Calculations on O (P42/mnm) with rVV10 (remark: without LO-TO splitting) yield a top optical phonon of 1500 cm-1.